Calculated properties

MnRu2Sn (space group Fm-3m)
functional: r2SCAN meta-GGA
remark: not the ground state
lowest optical phonon at the zone centre (negative if imaginary): 178.7 cm⁻¹

La-Hf-Ir compound LaHfIr2 (space group P4/mmm)
functional: DFT-LDA
lowest optical phonon at the zone centre (negative if imaginary): 71.66 cm⁻¹

BeZnSi2As4 (space group I-4)
functional: N12
lowest optical phonon at the zone centre (negative if imaginary): 98.94 cm⁻¹

PtAl5 (space group I4/mcm)
functional: PET-MAD-S 1.6 (machine-learned potential)
lowest optical phonon at the zone centre (negative if imaginary): 117.4 cm⁻¹